PET-OMat-S (machine-learned potential) run on CaLaCo4As4 (P4/mmm), (101) surface, 11.1 Å film finished: surface formation energy = 0.90 J/m2
hybrid DFT (HSE06) run on (1 0 0)-oriented Sc4Ge2O surface (I4/mmm), film thickness 10.3 Å (remark: doubtful: it includes the strain energy of another functional's geometry) finished: surface formation energy = 1.24 J/m2